Calculated properties

| formula | space group | system | theory | result |
|---|---|---|---|---|
| NiCuTe | - | thin (001)-oriented layer, about 12 Å thick (on the ordered crystal's own axes), with Fe for the outermost Cu | PBEsol+DMFT | maximum dynamically screened moment of a d shell in the paramagnetic state 2.713 μ_B; instantaneous d-shell moment (maximum over sites) 2.835 μ_B |
| ScZrRuFe | F-43m | - | PBEsol+DMFT | maximum dynamically screened moment of a d shell in the paramagnetic state 0.371 μ_B; instantaneous d-shell moment (maximum over sites) 1.718 μ_B; quasiparticle mass renormalisation 1.327 |
| L10 CoNi | P4/mmm | - | PBEsol+DMFT | maximum dynamically screened moment of a d shell in the paramagnetic state 1.027 μ_B; instantaneous d-shell moment (maximum over sites) 1.668 μ_B; quasiparticle mass renormalisation 2.432 |
| BaNbP2O8 | C2/m | - | PBEsol+DMFT | maximum dynamically screened moment of a d shell in the paramagnetic state 0.935 μ_B; instantaneous d-shell moment (maximum over sites) 1.488 μ_B |
| Sr₂Cr₃As₂O₂ | C2, #5 | - | PBEsol+DMFT | maximum dynamically screened moment of a d shell in the paramagnetic state 3.631 μ_B; instantaneous d-shell moment (maximum over sites) 3.742 μ_B |
| dimanganese boride | I4/mcm, #140 | oxygen at the boron position, 25% O | PBEsol+DMFT | maximum dynamically screened moment of a d shell in the paramagnetic state 0.620 μ_B; instantaneous d-shell moment (maximum over sites) 2.123 μ_B |
| Ta₄Co₇IrAl₄ | Amm2, #38 | middle pair | PBEsol+DMFT | maximum dynamically screened moment of a d shell in the paramagnetic state 0.684 μ_B; instantaneous d-shell moment (maximum over sites) 1.503 μ_B |
| Ni₂Sn₃ | - | thin (0001)-oriented layer, about 12 Å thick, with Ge for the outermost Sn | PBEsol+DMFT | maximum dynamically screened moment of a d shell in the paramagnetic state 0.050 μ_B; instantaneous d-shell moment (maximum over sites) 0.990 μ_B; quasiparticle mass renormalisation 1.170 |
| Nb4O5 | P42/nmc | N substituting for O (site 1 of 2), 5% N | PBEsol+DMFT | maximum dynamically screened moment of a d shell in the paramagnetic state 0.129 μ_B; instantaneous d-shell moment (maximum over sites) 1.581 μ_B |
| (101)-oriented Ti₅In₄Al surface | P4/mmm, #123 | 5.8 Å film | PBEsol+DMFT | maximum dynamically screened moment of a d shell in the paramagnetic state 1.038 μ_B; instantaneous d-shell moment (maximum over sites) 1.890 μ_B; quasiparticle mass renormalisation 1.743 |
| Sc₂CrReCSi₂ | P1, #1 | - | PBEsol+DMFT | maximum dynamically screened moment of a d shell in the paramagnetic state 0.288 μ_B; instantaneous d-shell moment (maximum over sites) 1.924 μ_B; quasiparticle mass renormalisation 1.141 |
| cadmium diphosphide | Pna2₁, #33 | iron at the cadmium position, 25% Fe | PBEsol+DMFT | maximum dynamically screened moment of a d shell in the paramagnetic state 3.789 μ_B; instantaneous d-shell moment (maximum over sites) 3.835 μ_B |
| Hf2Nb2TiC5 | R3m | Ag substituting for Ti, 1 in 4 | PBEsol+DMFT | maximum dynamically screened moment of a d shell in the paramagnetic state 0.077 μ_B; instantaneous d-shell moment (maximum over sites) 1.647 μ_B |
| Ba₂SrFe₂SnO₉ | P3̄m1, #164 | - | PBEsol+DMFT | maximum dynamically screened moment of a d shell in the paramagnetic state 3.851 μ_B; instantaneous d-shell moment (maximum over sites) 4.001 μ_B |
| TiV₂SnO | Cmcm, #63 | - | PBEsol+DMFT | maximum dynamically screened moment of a d shell in the paramagnetic state 0.324 μ_B; instantaneous d-shell moment (maximum over sites) 1.895 μ_B; quasiparticle mass renormalisation 1.393 |
| FeRh₂Ge | I4/mmm, #139 | - | PBEsol+DMFT | maximum dynamically screened moment of a d shell in the paramagnetic state 2.773 μ_B; instantaneous d-shell moment (maximum over sites) 2.929 μ_B |